| formula | symmetry | case | method | energy of substitution [eV] |
|---|---|---|---|---|
| SrSi2-type BaSi₂ | - | substitutional arsenic impurity at the silicon site, site fraction 1/16 | r²SCAN | -0.40 |
| Rh4CuZnGa2 | P4/mmm | Ag substituting for Cu, 1 in 4 | r²SCAN | 0.98 |